DFT results

| Formula | System | Functional | Remark | log10 of the W(110)/SiO2 uptake rate ratio at 150 °C | log10 of the W(110)/SiO2 uptake rate ratio at 250 °C | log10 of the W(110)/SiO2 uptake rate ratio at 350 °C |
|---|---|---|---|---|---|---|
| W(110) (clean) vs. a-SiO2 (4.1 OH nm⁻²) | initial uptake of (cyclopentadienyl)tris(dimethylamido)hafnium after the inhibitor trimethoxy(phenyl)silane (100 Pa; a full layer wherever it stays), partial pressure of the precursor: 10 Pa | transition-state theory on rev-vdW-DF2//r2SCAN+rVV10 (no better than guessing on published processes) | this method missed its lab check on sticking probabilities; first steps on ideal surfaces, not a film's selectivity; one patch of a glass that a learned potential made; the slab has a lower form; this approach missed its lab check on selectivity; uptake on W(110) is rough | -8.5 | -9.0 | -9.3 |